DFT results

formula	symmetry	system	theory	result
MnAl	Pm3̄m	+2% (111) biaxial strain	hybrid DFT (HSE06)	lowest zone-center optical phonon frequency (negative if imaginary) 258.7 cm-1
Cu2TlAlSe4	I-42m	-	DFT (r2SCAN)	lowest zone-center optical phonon frequency (negative if imaginary) 49.92 cm-1
NbMo₃Se₂Te₆	P3m1	-	rVV10	lowest zone-center optical phonon frequency (negative if imaginary) 13.86 cm-1
Cd₆STe₅	C222	-	PET-OMAD-S (machine-learned potential)	lowest zone-center optical phonon frequency (negative if imaginary) 32.81 cm-1; mean phonon thermal conductivity κ_ph at a temperature of 300 K 3.305 W/m·K; isotropic average of the lattice thermal conductivity tensor at 300 K in the absence of isotopic disorder 3.340 W/m·K
Cl₃F	Cmc2₁	-	PBEsol+D3	lowest zone-center optical phonon frequency (negative if imaginary) -29.41 cm-1
BaVNiP₂	I4̄m2	-0.8% (110) biaxial strain	SevenNet-0 (machine-learned potential)	lowest zone-center optical phonon frequency (negative if imaginary) 82.49 cm-1
Mg₂CdZn₂Se₅	R3m	-	hybrid DFT (HSE06)	lowest zone-center optical phonon frequency (negative if imaginary) 28.24 cm-1
W3NbC2N2	Pmm2	-	PET-OMat-S (machine-learned potential)	lowest zone-center optical phonon frequency (negative if imaginary) 105.3 cm-1